First-principles data

Crystal; Symmetry; Case; Theory; Remark; Result
indium gallium zinc oxide; P2/m, #10; H-Li pair (H_{i}–Li_{Zn}), ordered rows of Ga and Zn, defect charge 0, C1 point symmetry; RPBE at r2SCAN's lattice; -; "H–O bond length at the defect 1.013 Å; H···O distance from the defect H atom to the nearest acceptor it points toward 1.614 Å; Li–H bond length at the defect 1.799 Å"
polar orthorhombic (Pca21) ZrO2 with Sr on 3.12% of the cation sites and compensating vacancies on 1.56% of the O sites; -; (111) film at +1% biaxial strain, one quasi-random Zr31SrO63 cell, uniform polarization reversal through the tetragonal structure; r2SCAN meta-GGA; not checked against measurements; "energy barrier for polarization reversal 28.5 meV per formula unit; total energy change on polarization reversal with the dopant configuration frozen 19.3 meV per formula unit; ½ΔP on switching, c-axis component 43.7 μC/cm²"
surface reaction ZnCl(ads) + H(ads) → Zn(ads) + HCl(ads) on Cu(111); -; -; r2SCAN+rVV10//rev-vdW-DF2; this method puts whole depositions too far uphill; ΔE_rxn (species adsorbed separately) 1.62 eV
gaseous WClBr4⁺; -; cation of: tetrabromochlorotungsten; ωB97M-V//ωB97X-D3(BJ); -; ground-state spin multiplicity (2S + 1) 1
SiO2(101) (α-cristobalite, 4.9 single silanols/nm²); -; "band of the O-C stretch of CH3 bonded to O (the 2nd highest in wavenumber of 3 such; one mode per cell) at the reacting site after the step O-H* + Hf(OMe)4 → O-Hf(OMe)3* + MeOH, in-plane cell area of 1.6 nm²"; rev-vdW-DF2; "such values missed their lab check in r2SCAN+rVV10; the product may have lower forms"; harm. freq. 1082 cm⁻¹
elemental silicon; Fd-3m, #227; Fe interstitial at the (111) ISF, in the q = 0 charge state; HSE06 on r2SCAN geometries; not checked against measurements; segregation energy at the lowest-energy site in the fault (negative = bound) 0.100 eV
gas-phase reaction GaEt3(C2H4) → GaEt3 + C2H4; -; -; PBE0-D3(BJ); a ligand is only loosely held; "smallest Ga-C interatomic distance to the leaving ligand in the reactant 2.767 Å; maximum Ga–C bond distance to the dissociating ligand in the undissociated reactant 2.774 Å; sum of Wiberg-Mayer bond orders to the leaving ligand 0.21; QTAIM charge of the leaving ligand in the reactant 0.05 e; vertical electronic dissociation energy (unrelaxed fragments) 41 kJ mol⁻¹"
gas-phase reaction InH2Me → InH2 + Me; -; -; a collision-limit estimate on PBE0-D3(BJ); not checked against measurements; "upper limit of log10 k∞ (k∞ in s⁻¹) at 200 °C -11.4; upper limit of log10 k∞ (k∞ in s⁻¹) at 300 °C -6.4; upper limit of log10 k∞ (k∞ in s⁻¹) at 400 °C -2.9"
monoclinic ZrO2; P21/c; interstitial Pt; r2SCAN meta-GGA; -; "shortest Pt–O bond length, q = +3 1.95 Å; shortest Pt–O bond length, q = 0 1.99 Å"
bare copper(111) versus amorphous HfO2, OH coverage 6.7 nm⁻²; -; "initial uptake of dichlorobis(cyclopentadienyl)hafnium after the inhibitor butanethiol (100 Pa; a layer with a one-molecule gap in each cell wherever it stays), 10 Pa precursor partial pressure"; transition-state theory on r2SCAN+rVV10 (no better than guessing on published processes); "this method missed its lab check on sticking probabilities; first steps on ideal surfaces, not a film's selectivity; one patch of a glass that a learned potential made; the limits are for a further step that takes 1 s or no time; this approach missed its lab check on selectivity; uptake on Cu(111) is rough; uptake on HfO2 is rough"; "lower limit of log10 r_uptake(Cu(111)) − log10 r_uptake(HfO2) at 150 °C -30.0; lower limit of log10 r_uptake(Cu(111)) − log10 r_uptake(HfO2) at 250 °C -27.1; upper limit of log10(R_Cu(111)/R_HfO2) for uptake at 150 °C -27.1; upper limit of log10(R_Cu(111)/R_HfO2) for uptake at 250 °C -22.4"
OH-terminated amorphous Al2O3 (7.2 OH nm⁻²); -; reaction O-H* + Si(nBu)(OH)3 → O-Si(nBu)(OH)2* + H2O (Si(nBu)(OH)3 = butyltrihydroxysilane), A = 1.11 nm² per cell; ωB97M-V//r2SCAN+rVV10; "not checked against measurements; one patch of a glass that a learned potential made; the slab has a lower form"; "final-state energy with products adsorbed, relative to reactants at infinite separation -1.50 eV; reaction energy to the fully separated products, referenced to the separated reactants -0.82 eV; E_des of the gaseous product 0.68 eV"
H2O* + F* -> HF* + OH* on Mo (111); -; -; harmonic transition-state theory on rev-vdW-DF2; this method missed its lab check on barriers; log10 of the reverse rate constant in s⁻¹ at 300 °C, per site at unit coverages 11.2
the gas-phase ion-pair formation e⁻ + GaBr3(CO) → GaBr2(CO)⁺ + Br⁻ + e⁻; -; -; r2SCAN-D4//ωB97X-D3(BJ); not checked against measurements; thermochemical threshold at 0 K 7.63 eV
zinc-blende Si0.5Ge0.5; -; substitutional Rh impurity at the Si site (RhSi), chemically ordered alloy, total spin moment of 1 μ_B in the 0 charge state and 0 μ_B in the -1 charge state; DD-r2SCAN; "the same atoms are lower as another defect; such values missed their lab check"; "emission bandwidth at 0 K for electron capture by a center of charge 0 0.10 eV; full width at half maximum of the emission band at 0 K for hole capture at charge -1 0.11 eV"
Ge; Fd-3m; in tension along [221], other stresses relaxed; r2SCAN meta-GGA; -; "deformation energy ΔE at 1% strain in tension 1.0 meV/atom; deformation energy ΔE at 2.5% strain in tension 6.4 meV/atom; deformation energy ΔE at 5% strain in tension 23.8 meV/atom; deformation energy ΔE at 7.5% strain in tension 50.5 meV/atom; deformation energy ΔE at 10% strain in tension 85.1 meV/atom; deformation energy ΔE at 12.5% strain in tension 125.0 meV/atom"
wurtzite-type AlN; -; (0001) film, ε_xx = ε_yy = 0%; r2SCAN+rVV10; not checked against measurements; "lattice parameter a 3.104 Å; cell parameter c 4.972 Å"
entrance-channel complex for gas-phase MoOF4 + Si(OH)(CH3)(OSiH3)2 → MoO(OSi(CH3)(OSiH3)2)F3 + HF; -; "singlet; second reactant: a molecular model of a silanol beside a methyl; surface modeled: a low-k organosilicate"; ωB97X-D3(BJ); -; "molybdenum–fluorine distance for the bond that the reaction cleaves 1.85 Å; MBO of the Mo–F bond that breaks in the reaction 0.90; hydrogen–oxygen distance for the bond that the reaction cleaves 0.96 Å; MBO of the H–O bond that breaks in the reaction 0.91; distance between the Mo and O atoms that become bonded in the reaction 2.35 Å; Mayer bond order of the Mo–O bond formed in the reaction 0.25"
titanium disilicide; Fddd, #70; C54 crystal, b axis shortest and c longest, stretched parallel to [001], all but the axial stress relaxed; r2SCAN meta-GGA; past the first instability in r2SCAN; "ΔV/V_0 at 10% tensile strain 7.1 %; ΔV/V_0 at 12.5% tensile strain 8.9 %; ΔV/V_0 at 15% tensile strain 10.4 %; ΔV/V_0 at 17.5% tensile strain 12.2 %; ΔV/V_0 at 20% tensile strain 13.9 %; ΔV/V_0 at 22.5% tensile strain 15.6 %"
amorphous In-Ga-Zn oxide (In:Ga:Zn = 3:1:1); -; "O atom (neighbours Ga at 1.88 Å (which has 4 O), Zn at 2.17 Å (4 O), In at 2.20 Å (6 O), In at 2.23 Å (5 O); 2.69 Å from the defect) at an O vacancy (charge +2; the missing O was bonded to 3 In and 1 Ga; nearest metals Ga at 2.1 Å, In at 2.5 Å, In at 2.5 Å, In at 2.7 Å and In at 3.3 Å), 1 eV broadening, energy scale calibrated to ZnO's measured peak"; r2SCAN with half a core hole; "such values missed their lab check; a learned potential made the glass"; "O K-edge XANES onset energy at σ = 0.25 Mb 531.51 eV; centroid energy of the O K-edge absorption spectrum between 528 and 548 eV 538.62 eV; E_peak (O K-edge XAS, peak 1 of 3) 534.5 eV; O K-edge absorption peak energy (2nd of 3 peaks) 538.8 eV; O K-edge photoabsorption peak location (no. 3 of 3) 543.8 eV"
amorphous WO3 with 4.1 OH per nm² (a model of tungsten's native oxide) versus amorphous SiO2 with 4.1 OH per nm²; -; initial uptake of trichloro(cyclopentadienyl)hafnium with no inhibitor, precursor at 10 Pa; transition-state theory on HSE06-D3(BJ)//r2SCAN+rVV10 (no better than guessing on published processes); "r2SCAN+rVV10 missed its lab check on sticking probabilities; first steps on ideal surfaces, not a film's selectivity; one patch of a glass that a learned potential made; the slab has a lower form; this approach missed its lab check on selectivity; uptake on SiO2 may be too low"; "log10 of the uptake rate ratio, surface-oxidized W versus SiO2, 150 °C 0.3; log10 of the uptake rate ratio, surface-oxidized W versus SiO2, 250 °C 0.6; log10 of the uptake rate ratio, surface-oxidized W versus SiO2, 350 °C 0.5"
O atom in an interstitial site of the asymmetric 77° (9 -5 -4 -3)/(-3 8 -5 -7) GB in hcp Ru; -; MLIP stability rank 110/116 (rank 1 most stable), solute coverage 1.09 atoms/nm²; r2SCAN meta-GGA; -; "shortest O–Ru interatomic distance 1.89 Å; Bader-analysis charge state of the oxygen solute (negative = electrons gained) -0.97 e; Voronoi volume of the O solute 9.9 Å3"
SiN:H (amorphous, H content 20 at.%, model Si44N62H26); -; reaction Si-N + H2 → Si-H + H-N of one molecule with one Si-N bond, one typical bond, r = 1.71 Å, θ(Si–N–Si) = 117°/126° to it, nearest neighbors of attacked Si: 4 N, of leaving N: 3 Si; PBE0-D3(BJ) on r2SCAN+rVV10 geometries; "not checked against measurements; the glass is a bond-switching model"; E(pre-reaction complex) − E(empty glass) − E(free molecule) 0.03 eV
hydroxylated wurtzite ZnO(0001) (5.6 bridging OH/nm²); -; "surface O atom (bonded to 2 H and Zn; donating an H bond to Br, donating an H bond to O; 0.6 Å above the adsorbate-free surface's top heavy atom) beside reacted HBr (split into Br (on Zn) and H (on O)), areal coverage of 0.92 per square nanometer"; r2SCAN+rVV10; "the slab has an unscreened polarization field; other products may be lower"; "shortest O–H bond length 0.97 Å; length of the longest oxygen–hydrogen bond 1.01 Å; length of the O–Zn bond 2.07 Å; length of the hydrogen bond donated to oxygen, measured between H and the acceptor 1.61 Å; length of the hydrogen bond donated to bromine, measured between H and the acceptor 2.47 Å"
hexagonal Laves phase Be2Re; -; -; RPBE; not checked against measurements; "G/A (ballistic) across (0001) 0.862 ×10¹⁵ S/m²; G/A (ballistic) across (10-10) 0.698 ×10¹⁵ S/m²; G/A (ballistic) across (11-20) 0.698 ×10¹⁵ S/m²; G/A (ballistic) across (10-11) 0.754 ×10¹⁵ S/m²; average Sharvin conductance per unit area over all plane orientations 0.773 ×10¹⁵ S/m²"
SiHI2(ads) → SiHI(ads) + I(ads) on Ni-terminated δ-Ni2Si(100) (axes b < a < c); -; -; harmonic transition-state theory on r2SCAN+rVV10//rev-vdW-DF2; "the same calculation in rev-vdW-DF2 missed its lab check on barriers; no saddle was found on the path; further bonds break past the saddle"; "base-10 logarithm of the forward reaction rate constant in s⁻¹ at 200 °C 12.9; base-10 logarithm of the forward reaction rate constant in s⁻¹ at 300 °C 13.0; base-10 logarithm of the forward reaction rate constant in s⁻¹ at 400 °C 13.1; log10 of the reverse rate constant in s⁻¹ at 300 °C, per site at unit coverages 8.3"
2H-WSe2 (space group P63/mmc) with Ta replacing 2% of the W atoms (3.2×10²⁰ cm⁻³); -; layered bulk crystal, periodic neutral dopants, pristine r2SCAN+rVV10 cell, no SOC; LAK on r2SCAN+rVV10 geometries; "not checked against measurements; the sampled k-points may miss some valleys"; depth of the Fermi level below the VBM (pristine host, same hole density, compensating jellium) 0.207 eV
an isolated pair of neutral Mg and Sr atoms; -; lowest electronic state found, classical scattering by the repulsive part of the potential, Sr striking Mg at rest, by laboratory energy; scalar-relativistic r2SCAN; not checked against measurements; "nuclear stopping cross section per target atom at a projectile energy of 461 eV 595 eV Å²; nuclear stopping cross section per target atom at a projectile energy of 1382 eV 952 eV Å²; nuclear stopping cross section per target atom at a projectile energy of 4605 eV 1540 eV Å²; nuclear stopping cross section per target atom at a projectile energy of 13815 eV 2110 eV Å²"
(-111) facet of monoclinic HfO2 bearing 2.3 terminal and 2.3 bridging hydroxyl (OH) groups per square nanometer; -; reaction O-H* + SiMe3(NMe2) → O-SiMe3* + HNMe2 (SiMe3(NMe2) = (dimethylamino)trimethylsilane), 1.31 nm² periodic slab, gas held at 10 Pa; transition-state theory on ωB97M-V//r2SCAN+rVV10; "r2SCAN+rVV10 missed its lab check on sticking probabilities; the adsorbed and transition states count from slightly different forms of the surface; the reference surface relaxed to a lower form"; "base-10 logarithm of the per-site net rate in s⁻¹ at 150 °C, assuming no competing reactions 1.1; base-10 logarithm of the per-site net rate in s⁻¹ at 250 °C, assuming no competing reactions 0.3; base-10 logarithm of the per-site net rate in s⁻¹ at 350 °C, assuming no competing reactions -0.3; base-10 logarithm of the per-site net rate in s⁻¹ at 450 °C, assuming no competing reactions -0.6"
β-trisilicon tetranitride; P63/m, #176; substitutional P impurity at the N site (PN), lowest-energy configuration for each charge state; r2SCAN meta-GGA; not checked against measurements; "relaxation volume of the defect with charge 0 11.3 Å3; dE_f/dε for biaxial strain in the (001) plane, tension positive, q = 0 -254 meV/%; strain derivative of the defect formation energy for uniaxial stress along [100] (tensile strain positive), charge state 0, minimum over defect orientations -196 meV/%; strain derivative of the defect formation energy for uniaxial stress along [100] (tensile strain positive), charge state 0, maximum over defect orientations 74 meV/%"
aqueous conversion of [CrO(O2)2(OH)]⁻ (roughly pentagonal pyramidal, singlet, ligand bound by 4 O) to [CrO2(HO2)(O2)]⁻ (trigonal bipyramidal, singlet, ligand bound by 3 O, protonated at O); -; "balanced by liquid water; ligand, in any protonation state: peroxide"; LC-ωPBE-D3(BJ)/SMD//B3LYP-D4 with no outer waters; not checked against measurements; ΔG° at 25 °C 6.1 kJ mol⁻¹
dissociation of Si3H8* into SiH3SiH2SiH2* and H* on Si-terminated hexagonal MoSi2(10-11); -; -; optB88-vdW//rev-vdW-DF2; "the same calculation in rev-vdW-DF2 missed its lab check; the saddle has no imaginary mode on a rigid slab; the saddle is mainly another motion than the bond's breaking"; "intrinsic activation energy of the surface step, from the adsorbed reactant 0.33 eV; E_a,app (from the gas-phase reactant) -0.29 eV"
clean (100) surface of TiN; -; "tricarbonyl(2,3-dimethylbutadiene)ruthenium adsorbed on a full inhibitor layer of acetic acid (bound by AcOH → C2H3O2* + ½ H2; 5.6 per nm²), A = 1.78 nm² per cell"; r2SCAN+rVV10; "not checked against measurements; its electronic state is in doubt"; molecular ΔE_ads (negative for binding) -0.46 eV